Calculated properties

SnAg2Te3 (space group Cmc2_1) by r2SCAN+rVV10 => ρ_calc 6.02 g cm⁻³, E_hull (compound itself excluded from the hull) 48 meV/atom, atomisation energy per atom 3.00 eV atom⁻¹
tungsten by r2SCAN => ΔHf 0.00 eV atom⁻¹
YTiO3 (space group P21) by r2SCAN+U => bulk modulus 146 GPa [experiment: YTiO3 (GdFeO3-type perovskite, Pnma): bulk modulus = 163 GPa (isothermal, from high-pressure compression)]
Cu2ZnTiTe4 (space group I-42m) by HSE06+D3 => computed Eg 1.06 eV
Mo10Si5P (space group I422) by r2SCAN => bulk modulus 258 GPa
YFe3IrAs12 (space group R-3) by PBEsol => cell volume per atom 16.7 Å³ per atom
ordered In0.5Al0.5P (space group Pmn2_1) by r2SCAN+rVV10 => cell volume per atom 22.8 Å³ per atom
KB3Se5 (space group P2_1) by r2SCAN+rVV10 => ΔHf -0.43 eV atom⁻¹
Sn2HfBa3S9 (space group P6_3/mmc) by r2SCAN => magnetization M 0.00 Bohr magnetons per atom
Al8BeZn3O16 (space group P-4m2) by r2SCAN => ΔHf -2.97 eV atom⁻¹
lambda-Ta2O5 (space group Pbam) by HSE06 => computed Eg 3.77 eV [experiment: Ta2O5 (phase not stated): band gap = 3.9 eV]
NaAlSi6O(CN2)4N6 (space group P21) by PBE0 => cell volume per atom 13.5 Å³ per atom
NiMg4O5 (space group I4/mmm), temperature: 300, grain: 20 by Boltzmann equation in PET-OMat, on a structure that the potential relaxed and DFT didn't => mean LTC at 300 K (phonon Boltzmann equation, machine-learned force field) 21.33 W m-1 K-1, κph at 300 K along the most thermally conductive direction, from the BTE using a machine learning potential (MLP) 23.68 W m-1 K-1, lowest directional lattice thermal conductivity at 300 K from the Boltzmann transport equation with a machine-learning interatomic potential 16.65 W m-1 K-1, κL,max/κL,min at 300 K (MLIP, BTE) 1.42, mean lattice contribution to the thermal conductivity at 300 K with all elements monoisotopic (Boltzmann equation, machine-learnt potential) 22.58 W m-1 K-1, mean relative phonon linewidth at 300 K (BTE, machine-learning potential) 1.15 %
Al3Ag2Pr (space group P6/mmm) by PBEsol (remark: 4f moments left out) => magnetization M 0.00 Bohr magnetons per atom
TaTiN2 (space group P6_3/mmc) by r2SCAN+rVV10, from the optical spectrum => Drude plasma frequency 4.42 eV
YSc7O4 (space group R3m) by PBEsol => magnetization M 0.00 Bohr magnetons per atom